First-principles data

At the PBEsol ΔSCF on HSE06 geometries level, an O atom (bonded to 2 Ga at 1.83 to 1.85 Å and 1 Zn at 2.11 Å; 2.6 Å from the defect's centre; 3.2 Å into the amorphous InGaZnO4 from the interface) at an O vacancy with 2 N in place of 2 O beside it (charge +6; 4.0 Å into the amorphous InGaZnO4 from the interface) in a stack of model 2 of the amorphous SiO$_{2}$/amorphous InGaZnO$_{4}$ heterostructure (remark: atoms' shifts narrowly missed their lab check; one small model of the interface; includes a wider rearrangement of the stack; an unsure alignment; atoms move off their sites; the defect has rebonded away from its first site; a final state kept from drawing electrons into an empty level) shows a core-level O 1s binding-energy shift (relative to the mean line inside the amorphous InGaZnO4 without the defect) of 1.38 eV, an initial-state part of the O 1s shift (relative to the mean line inside the amorphous InGaZnO4 without the defect) of 1.25 eV and a final-state (screening) part of the O 1s shift (relative to the mean line inside the amorphous InGaZnO4 without the defect) of 0.13 eV.